Computed values

We ran r2SCAN ΔSCF on the complex formed by F substituting for C and Mg substituting for Si in 4H-SiC (4H polytype, charge -1, on the C site with 4 Si at 1.89 Å and the Si site with 4 C at 1.89 to 1.90 Å, atom: C with 3 Si at 1.81 to 1.82 Å and 1 Mg at 2.06 Å, 2.1 Å from the defect) (remark: such values missed their lab check) and found that its core-level C 1s binding-energy shift (relative to the same site in the perfect crystal) is -1.62 eV, its core-level C 1s binding-energy shift (relative to the mean over C's sites in the perfect crystal) is -1.60 eV, its initial-state part of the C 1s shift (relative to the same site in the perfect crystal) is -1.63 eV and its final-state (screening) part of the C 1s shift (relative to the same site in the perfect crystal) is 0.01 eV.
When a C atom (in CH3; bonded to 3 H, and to 3 Ta of the surface; one of 2 alike) of the adsorbed product of the step AlMe2* → AlMe* + Me* (earlier: AlMe3 monomer dissociates at its bond to Me) on pristine tantalum (110) substrate (adsorbate coverage of 0.81 per nm²) is calculated with PBEsol ΔSCF on r2SCAN+rVV10 geometries (remark: not checked against measurements; the product may have lower forms), the core-level C 1s binding-energy shift (relative to C bonded to 3 H and Al in gaseous AlMe3, after adding the adsorbate-free surface's work function) is -0.47 eV.
We ran PBEsol ΔSCF on r2SCAN+rVV10 geometries on a C atom (in C6H18N3Sn; bonded to 3 H and N; one of 6 alike) of the adsorbed product of the step N-H* + Sn(NMe2)4 → N-Sn(NMe2)3* + HNMe2 on α-cristobalite SiO2(101) with 4.9 NH2 per nm² (coverage 0.61 per nm²) (remark: not checked against measurements; one of several forms of this termination; the surface is metastable, as it has a lower form; the product may have lower forms) and found that its core-level C 1s binding-energy shift (relative to C bonded to 3 H and N in gaseous Sn(NMe2)4) is -0.82 eV.
We ran PBEsol ΔSCF on r2SCAN+rVV10 geometries on a C atom (in C5H13O2Si; bonded to 3 H and O; 2.1 Å above the adsorbate-free surface's top heavy atom) of the adsorbed product of the step N-H* + Si(nPr)(OMe)3 → N-Si(nPr)(OMe)2* + MeOH on β-Si3N4 (0001) with surface densities of 6.0 nm⁻² for NH2 and 6.0 nm⁻² for NH (adsorbate coverage of 0.67 per nm²) (remark: not checked against measurements; the product may have lower forms) and found that its core-level C 1s binding-energy shift (relative to C bonded to 3 H and O in gaseous Si(nPr)(OMe)3, a mean over 3 such atoms) is -1.58 eV.
When a C atom (in C11H10Co2O5; bonded to O and 2 Co) of the adsorbed product of the step CCTBA → CO* + C11H10Co2O5* (CCTBA dissociates at its Co-C bond) on bare TiN (100) substrate (adsorbate coverage of 0.86 per nm²) is calculated with PBEsol ΔSCF on r2SCAN+rVV10 geometries (remark: not checked against measurements; the product may have lower forms), the core-level C 1s binding-energy shift (relative to C bonded to O and Co in gaseous CCTBA, a mean over 6 such atoms, after adding the adsorbate-free surface's work function) is -4.27 eV.
We ran PBEsol ΔSCF on r2SCAN+rVV10 geometries on a C atom (in C4H13HfN2O; bonded to 3 H and N; one of 4 alike) of the adsorbed product of the step O-Hf(NMe2)3* + H2O → O-Hf(NMe2)2(OH)* + HNMe2 (earlier: Hf(NMe2)4 binds at O-H and loses NMe2 as HNMe2) on hydroxylated monoclinic HfO2(-111), with 2.3 terminal OH and 2.3 bridging OH per nm² (coverage 0.76 per nm²) (remark: not checked against measurements; the product may have lower forms) and found that its core-level C 1s binding-energy shift (relative to C bonded to 3 H and N in gaseous Hf(NMe2)4, a mean over 8 such atoms) is -0.67 eV.
When a C atom (in C5H7O2; bonded to O and 2 C; one of 2 alike) of reacted acetylacetone (enol) (split into C5H7O2 (on Sn) and H (on O)) on pristine (110) facet of rutile-type SnO2 (adsorbate coverage of 0.78 per nm²) is calculated with HSE06 ΔSCF on r2SCAN+rVV10 geometries (remark: not checked against measurements; other products may be lower; less sure, as electrons probably drifted into a level that the hole pulls down), the core-level C 1s binding-energy shift (relative to C bonded to O and 2 C in gaseous Hacac, C-O 1.25 Å, C-C 1.43 to 1.50 Å) is 0.14 eV.
We ran HSE06 ΔSCF on r2SCAN+rVV10 geometries on a C atom (in C4H11O3P; bonded to 2 H and 2 C; C-C 1.53 Å) of reacted BuPO3H2 (bonded to the surface, from which Cl came loose) on Si(100)-(2×1) with the dangling bond of every dimer atom saturated by one Cl (adsorbate coverage of 0.42 per nm²) (remark: not checked against measurements; other products may be lower) and found that its core-level C 1s binding-energy shift (relative to C bonded to 2 H and 2 C in gaseous BuPO3H2, 1.52 and 1.53 Å from its heavy neighbours) is -0.09 eV.